First-principles data

Si(100)-(2×1):Cl with one Cl on each dimer atom, etch step (*Si)2(*SiCl)SiCl + HCl(g) → (*Si)(*SiCl)SiCl2 + *SiH (HCl breaking the Si-Si back bond), 1.18 nm² cell / transition-state theory on rev-vdW-DF2//r²SCAN+rVV10 (remark: r2SCAN+rVV10 missed its lab check on barriers) / log10 of the rate of crossing the barrier in s⁻¹ (from the gas at 1 Torr, per free site, 25 °C) -20.3 / log10 of the rate of crossing the barrier in s⁻¹ (from the gas at 1 Torr, per free site, 250 °C) -10.4 / log10 of the rate of crossing the barrier in s⁻¹ (from the gas at 1 Torr, per free site, 600 °C) -5.0 / log10 of the rate constant of crossing the barrier in s⁻¹ (from the adsorbed state, 25 °C) -13.7
H-terminated Si0.5Ge0.5(100)-(2×1) surface with one H per dimer atom, etch step (*Ge)(*GeH)(*Si)SiH + HCl(g) → (*Ge)(*GeH)(*Si)SiCl + H2(g) (HCl replacing H), at a site where one Si atom starts bonded to H at 1.49, Si at 2.36, Ge at 2.40, Ge at 2.45 Å, 1.22 nm² cell / transition-state theory on HSE06-D3(BJ)//r²SCAN+rVV10 (remark: r2SCAN+rVV10 missed its lab check on barriers; one random arrangement of the alloy) / log10 of the rate of crossing the barrier in s⁻¹ (from the gas at 1 Torr, per free site, 25 °C) -14.1 / log10 of the rate of crossing the barrier in s⁻¹ (from the gas at 1 Torr, per free site, 250 °C) -6.6 / log10 of the rate of crossing the barrier in s⁻¹ (from the gas at 1 Torr, per free site, 600 °C) -2.5 / log10 of the rate constant of crossing the barrier in s⁻¹ (from the adsorbed state, 25 °C) -8.3 / log10 of the rate constant of crossing the barrier in s⁻¹ (from the adsorbed state, 250 °C) 0.5
α-cristobalite SiO2(101) surface with a single-silanol density of 4.9 nm⁻², reaction O-SiH3* + N2O → O-SiH2(OH)* + N2 (oxidant's insertion; following O-H* + SiH3(NiPr2) → O-SiH3* + HNiPr2; the grafted Si is bonded to one O of the surface), 1.63 nm² cell / transition-state theory on r²SCAN+rVV10 (remark: not checked against measurements) / log10 of the rate of crossing the barrier in s⁻¹ (from the gas at 1 Torr, per free site, 100 °C) -19.9 / log10 of the rate of crossing the barrier in s⁻¹ (from the gas at 1 Torr, per free site, 200 °C) -14.9 / log10 of the rate of crossing the barrier in s⁻¹ (from the gas at 1 Torr, per free site, 300 °C) -11.7 / log10 of the rate of crossing the barrier in s⁻¹ (from the gas at 1 Torr, per free site, 400 °C) -9.4 / log10 of the rate constant of crossing the barrier in s⁻¹ (from the adsorbed state, 100 °C) -14.0 / log10 of the rate constant of crossing the barrier in s⁻¹ (from the adsorbed state, 200 °C) -8.4
H-covered 4H-SiC(000-1) with bilayer steps, apart from the reacting sites, reaction CH3Cl(g) → CH3* + Cl* (dissociative adsorption; CH3 goes to the Si atom and Cl to the C atom) at an atom of a step's edge and the lower terrace's nearest (bare Si and bare C), 2.62 nm² cell / transition-state theory on RPBE//r²SCAN+rVV10 (remark: r2SCAN+rVV10 missed its lab check on barriers; a lower path may exist) / log10 of the rate of crossing the barrier in s⁻¹ (from the gas at 1 Torr, per free site, 1100 °C) -0.3 / log10 of the rate of crossing the barrier in s⁻¹ (from the gas at 1 Torr, per free site, 1350 °C) 0.2 / log10 of the rate of crossing the barrier in s⁻¹ (from the gas at 1 Torr, per free site, 1600 °C) 0.5
β-Si3N4(0001) with 6.0 NH2 and 6.0 NH per nm², reaction N-H* + InMe3 → N-InMe2* + CH4 (first ligand exchange), 1.50 nm² cell / transition-state theory on ωB97M-V//r²SCAN+rVV10 (remark: r2SCAN+rVV10 missed its lab check on barriers) / log10 of the rate of crossing the barrier in s⁻¹ (from the gas at 1 Torr, per free site, 100 °C) -6.3 / log10 of the rate of crossing the barrier in s⁻¹ (from the gas at 1 Torr, per free site, 200 °C) -5.1 / log10 of the rate of crossing the barrier in s⁻¹ (from the gas at 1 Torr, per free site, 300 °C) -4.3 / log10 of the rate of crossing the barrier in s⁻¹ (from the gas at 1 Torr, per free site, 400 °C) -3.7 / log10 of the rate constant of crossing the barrier in s⁻¹ (from the adsorbed state, 100 °C) -6.3 / log10 of the rate constant of crossing the barrier in s⁻¹ (from the adsorbed state, 200 °C) -2.2